Computed values

Within optB88-vdW//rev-vdW-DF2, bond cleavage in adsorbed CH2N yielding CH2* + N* on the Mo/Si termination of tetragonal MoSi2(110) (remark: not checked against measurements) is found to have an energy of reaction with all species adsorbed separately of -0.40 eV.
Within harmonic transition-state theory on r2SCAN+rVV10//rev-vdW-DF2, the WOCl2–O bond-breaking step WO2Cl2* → WOCl2* + O* on Si-terminated t-WSi2(112) with 4.0 N(CH3)2 nm⁻² preadsorbed (1.24 nm² cell) (remark: the same calculation in rev-vdW-DF2 missed its lab check on clean surfaces' barriers; the surface itself rearranges; the layer rearranges into a higher form than its reference, and a lower one may exist; any barrier to entering the layer is left out; may be too fast, as any rise to the separated fragments isn't counted) is found to have a log10 of the reactive sticking coefficient at 300 °C, neglecting site blocking by the layer of 0.0.
Within r2SCAN on r2SCAN+rVV10 geometries, an Al atom (in CH3Al; bonded to C, and to 3 O of the surface) of reacted AlMe3 (split into CH3Al (on O), CH3 (on O) and CH3CuO (with CuO from the slab, with no bond to the surface)) on bare Cu2O(111) (coverage 0.81 per nm²) (remark: another termination may be more stable; the surface is metastable, as it has a lower form; includes a rearrangement of the slab; other products may be lower) is found to have a net Bader charge of the aluminum atom in the ground state of 2.41 e, a QTAIM charge of Al in the presence of the core hole, including the hole's charge of 2.73 e and a Bader electrons gained by the adsorbate upon core-hole creation (overestimates the charge transfer) of 0.28.
a single Pd adatom on monolayer 1T-HfS2 was studied in transition-state theory on r2SCAN+rVV10 (remark: this method missed its lab check on barriers), where its jump rate per path along the easiest diffusion direction at 25 °C equals 21 s⁻¹, its jump rate per path along the easiest diffusion direction at 100 °C equals 3600 s⁻¹, its jump rate per path along the easiest diffusion direction at 250 °C equals 1.3e+06 s⁻¹ and its jump rate per path along the easiest diffusion direction at 400 °C equals 3.4e+07 s⁻¹.